HgZnS2(11-20) surface (P3m1), 7.9 Å slab; PET-OMat-S (machine-learned potential); surface energy σ: 0.17 J m-2
SiO2(010) surface (Pna21), 14.3 Å slab; PBE+D3 (remark: doubtful: it includes the strain energy of another functional's geometry); surface energy σ: 1.88 J m-2 [lab value: SiO2 (amorphous): mean surface energy 0.26 J/m² (siloxane (Si-O-Si) surface)]
CsKTe3 (Cmc21), (110) surface, 13.9 Å film; PET-OMat-S (machine-learned potential); surface energy σ: 0.12 J m-2
AgIn(11-20) surface (P-6m2), 9.7 Å slab; DFT (r2SCAN) (remark: doubtful: it includes the strain energy of another functional's geometry); surface energy σ: 0.48 J m-2
TiSe(001) surface (Pnma), 6.2 Å slab; DFT (LDA) (remark: doubtful: it includes the strain energy of another functional's geometry); surface energy σ: 1.13 J m-2
Re(0001) surface (P63/mmc), 11.2 Å slab; DFT-PBE; surface energy σ: 2.70 J m-2
Mg2ZnO3(100) surface (P21/m), 5.1 Å slab; MACE-MPA-0 (machine-learned potential); surface energy σ: 1.99 J m-2
K2ClBr(11-20) surface (R-3m), 6.8 Å slab; MACE-MPA-0+D3(BJ) (machine-learned potential); surface energy σ: 0.41 J m-2
B2NP(11-20) surface (P3m1), 8.6 Å slab; DFT-PBE (remark: doubtful: it includes the strain energy of another functional's geometry); surface energy σ: -0.20 J m-2
SrSi2 (I41/amd), (110) surface, 7.7 Å film; SevenNet-l3i5 (machine-learned potential); surface energy σ: 0.51 J m-2
Ge2BiSbTe5(010) surface (Cm), 12.1 Å slab; SevenNet-l3i5 (machine-learned potential); surface energy σ: 0.06 J m-2
Hg2As3I (C2/c), (001) surface, 4.2 Å film; DFT-PBE; surface energy σ: 0.18 J m-2
Ga3Al2P2As3(100) surface (Imm2), 6.0 Å slab; DFT-PBE; surface energy σ: 0.73 J m-2
Cd2HgZn2S5(11-20) surface (R3m), 6.1 Å slab; DFT-PBE; surface energy σ: 0.31 J m-2
fluorite-type CoSi2(110) surface, 3.8 Å slab; PET-OMat-S (machine-learned potential); surface energy σ: 1.59 J m-2
high-temperature clinoenstatite (MgSiO3), (001)-oriented surface, 9.9 Å slab; DFT-PBEsol (remark: doubtful: it includes the strain energy of another functional's geometry); surface energy σ: 1.22 J m-2
tetragonal LaOCl(100) surface (P4/nmm), 4.1 Å slab; PBE+D3(BJ) (remark: doubtful: it includes the strain energy of another functional's geometry); surface energy σ: 0.61 J m-2
TiNbC2 (R-3m), (11-20) surface, 6.2 Å film; DFT-PBEsol; surface energy σ: 3.73 J m-2
In5PAs3Sb(11-20) surface (R3m), 6.5 Å slab; DFT-PBEsol; surface energy σ: 0.54 J m-2
CoNiAl2(100) surface (I4/mmm), 10.1 Å slab; PET-OMat-S (machine-learned potential); surface energy σ: 1.75 J m-2
In4P3As(010) surface (Cm), 8.4 Å slab; DFT-PBEsol; surface energy σ: 0.57 J m-2
TiPdSi2(010) surface (Pmc21), 4.8 Å slab; optB88-vdW (remark: doubtful: it includes the strain energy of another functional's geometry); surface energy σ: 1.38 J m-2
tetragonal CuZr2(001) surface, 16.6 Å slab; DFT (LDA) (remark: doubtful: it includes the strain energy of another functional's geometry); surface energy σ: 2.41 J m-2
ZrTiO4 (C2/m), (100) surface, 10.1 Å film; DFT-PBE (remark: doubtful: it includes the strain energy of another functional's geometry); surface energy σ: 1.04 J m-2
ScTaO4 (I-4m2), (100) surface, 7.8 Å film; DFT-PBEsol; surface energy σ: 0.83 J m-2
MnP-type NiSi(100) surface, 5.1 Å slab; r²SCAN+rVV10 (remark: doubtful: it includes the strain energy of another functional's geometry); surface energy σ: 2.55 J m-2
Ta2Nb2BC(10-10) surface (P-3m1), 10.8 Å slab; PET-OMAD-S (machine-learned potential); surface energy σ: 3.12 J m-2
W3GeSi5(001) surface (C2), 13.3 Å slab; DFT-PBEsol; surface energy σ: 2.18 J m-2
NbW6 (C2/m), (110) surface, 4.4 Å film; PET-OMat-S (machine-learned potential); surface energy σ: 3.23 J m-2
Pd3Ni(001) surface (C2/c), 8.8 Å slab; DFT (LDA) (remark: doubtful: it includes the strain energy of another functional's geometry); surface energy σ: 1.91 J m-2
Ga3NAs2(11-20) surface (P3m1), 5.6 Å slab; PBEsol+D3(BJ) (remark: doubtful: it includes the strain energy of another functional's geometry); surface energy σ: 0.80 J m-2
chalcopyrite-type CuPN2(110) surface, 9.3 Å slab; DFT (LDA); surface energy σ: 1.96 J m-2